DFT results

Task: estimate the HSE result for a C–Hf defect pair (C_Si–Hf_Si) in quartz (silica) [P3₂21] (in its lowest form at each charge) (remark: not checked against measurements).
Answer: formation energy change ΔE_form of the defect in charge state 0 for a -1.5% hydrostatic change in cell volume -16 meV, formation energy change ΔE_form of the defect in charge state 0 for a +1.5% hydrostatic change in cell volume 20 meV, ΔE_form (-2% biaxial strain, (001) plane, q = 0) -26 meV, ΔE_form (+2% biaxial strain, (001) plane, q = 0) 44 meV, E_form(ε = -1%) − E_form(ε = 0), uniaxial σ ∥ [100], q = 0, lowest-energy orientation -78 meV and E_form(ε = +1%) − E_form(ε = 0), uniaxial σ ∥ [100], q = 0, lowest-energy orientation -43 meV

Task: estimate the ωB97M-V//r²SCAN+rVV10 result for pyridine adsorbed on bare amorphous HfO2 (coverage 0.84 per nm², intact) (remark: not checked against measurements; one small patch, and a learned potential made the glass).
Answer: adsorption energy, defined as E(adsorbate/surface) − E(surface) − E(free adsorbate) -1.96 eV